First-principles data

crystal & case & functional & remark & result \\
\hline
free-standing HfO$_{2}$ slab (parent phase: monoclinic P21/c, orientation: ($\bar{1}$11), cation layers: 4) & bare & one-shot HSE06 on r2SCAN+rVV10 orbitals and geometries & not checked against measurements & specific surface energy (mean of both faces) 1.13 J/m²; total energy relative to the bulk m-phase (P21/c) 383.6 meV per cation \\
(101) surface of α-cristobalite SiO$_{2}$ with 4.9 Q³ silanols/nm² & band of the Si-O stretch of OH bonded to Si (mixed with the bend of OH bonded to Si; motion of the slab's own bonds; 5 modes per cell) at the reacting site before the step O-H* + HfBr4 → O-HfBr3* + HBr, 1.6 nm² cell & DFT-PBEsol & not checked against measurements; rough, from few k-points & per-cell infrared absorption intensity summed over x and y in the surface plane 720 km/mol \\
reaction Rh(cyclo[CH2CHCHCHCHCH])(MeCp)* → Rh(MeCp)* + cyclo[CH2CHCHCHCHCH]* on Rh(211) & - & r2SCAN+rVV10//rev-vdW-DF2 & this method puts whole depositions too far uphill; a bond is so stretched that an adsorbate may be little more than its pieces; the slab's lower magnetic state isn't used & reaction energy at infinite separation of the adsorbed species -0.35 eV \\
free-standing ZrO$_{2}$ slab (parent phase: polar orthorhombic Pca21, orientation: (111), cation layers: 5) & polar axis c, with 4 × (O replaced by 2 F) on each face per 46 Å² cell & one-shot HSE06 on r2SCAN+rVV10 orbitals and geometries & not checked against measurements; the k-mesh can miss a band edge & ionisation potential at the positive polar surface 9.34 eV; ionisation potential at the negatively polarised face 10.03 eV; electron affinity (positive polarization face) 4.01 eV; E$_{ea}$ (negatively polarised face) 4.70 eV; theoretical E$_{g}$ (counting any surface states) 5.34 eV \\
amorphous InGaZnO$_{4}$ with a low mass density of 5.53 g cm⁻³ & O atom (bonded to 1 Ga and 2 Zn; 2.59 Å from the defect) at an O vacancy (charge 0; the missing O was bonded to 1 In, 1 Ga and 1 Zn; nearest metals Ga at 1.6 Å, In at 1.8 Å, Zn at 1.9 Å, Zn at 3.1 Å and Zn at 3.1 Å) & DFT (r2SCAN) & not checked against measurements; a learned potential made the glass; includes a lasting rearrangement of the glass; with the core hole its sign may differ & initial-state chemical shift of the O 1s binding energy from its mean in the defect-free film -0.23 eV; defect-induced initial-state shift in the O 1s binding energy of the same atom 0.06 eV \\
a 6-atom Ir cluster on bare NiAl(110) & lowest form found, unreacted with the surface & r2SCAN+rVV10 & this method missed its lab check; a larger cell may hold a lower, longer shape; rests on an intact structure that is metastable against reacting with the surface; the program warned about an electronic state & binding energy per atom relative to isolated adatoms (positive = bound) 0.69 eV; energy cost of splitting off one atom as an isolated adatom 1.32 eV; energy per atom above the bulk-metal reference 1.19 eV; cohesive energy per atom of the adsorbed cluster, including its bonding to the surface, vs. free atoms (positive = bound) 6.39 eV; energy to split into supported clusters of 4 and 2 atoms 1.71 eV; energy to split into supported clusters of 3 and 3 atoms 1.37 eV \\
zinc-blende SiC & point defect Pt$_{C}$, charge +2, no free-carrier scattering, 1e20 defects/cm³ & r2SCAN + T-matrix and Boltzmann transport & this method missed its lab check on dopants that give free carriers & lattice thermal conductivity at 300 K with defect scattering from the mass difference only 165 W/(m K) \\
Si–N bond cleavage by aqueous HF$_{2}$⁻ in the silicon nitride cluster model Si(NHSiH$_{3}$)F$_{2}$-NHSiH$_{3}$ & 3 further explicit waters, etchant at 1 mol/L, associative path & ωB97M-V/C-PCM//B3LYP-D4 & this method missed its lab check & Int3 adduct free energy vs. free reactants (25 °C) -27.5 kJ/mol; ΔG(INT4) vs. separated reactants (adduct, 25 °C) -28.5 kJ/mol; ΔG$_{TS4}$ relative to the sum of the isolated reactants (Si-N scission, T = 25 °C) -15.8 kJ/mol; relative Gibbs energy of the post-reaction complex (25 °C, separated reactants as zero) -67.6 kJ/mol \\